Computed values

Task: estimate the r2SCAN result for Ba2Ga3In5 [P-4m2].
Answer: density of states within about 0.4 eV of the Fermi level 0.267 states/eV per atom

Task: estimate the HSE06 result for a neutral Sb-on-Cu antisite defect in Cu3Gd3Sb4 [I-43d] (40-atom cell) (remark: doubtful: the k-mesh, or the interpolation on it, may be too coarse).
Answer: net spin moment of the cell 84 μB

Q: What does HSE12 give for the (100) facet of AlAsInSb [Pmn21] (15.1 Å film) (remark: doubtful: it includes the strain energy of another functional's geometry)?
A: The surface energy is 0.53 J/m2.

Q: What does PBEsol give for an Au dopant on a Pd site (site 5 of 7) in Ag3Pd13 [Amm2] (1 in 26)?
A: The density of states within about 0.4 eV of the Fermi level is 1.372 states/eV per atom.

Task: estimate the PBEsol result for the (10-10) facet of IrRu2 [P-3m1] (9.4 Å film).
Answer: surface energy 3.30 J/m2

Task: estimate the MACE-MPA-0 (machine-learned potential) result for the (100) facet of AuSb2Sn4 [C2/m] (5.9 Å film).
Answer: surface energy 0.16 J/m2

Task: estimate the LDA result for a neutral As-on-Ga antisite defect (site 3 of 5) in AlAsGa5P5 [P3m1] (48-atom cell, from the pure elements).
Answer: formation energy 2.16 eV

Q: What does PBEsol give for PdPt4Zn5 [P4/mmm]?
A: The density of states within about 0.2 eV of the Fermi level is 0.221 states/eV per atom.